[the study of adsorption in HSE06+D4 (starting from r2SCAN's structures)] Y2O4 (010) (C2/m), slab: large: OH adsorption energy (HSE06+D4) = 0.47 eV
[DFT-r2SCAN] InAu2Mg7 (100) (I4/mmm): surface formation energy = 0.8 J/m²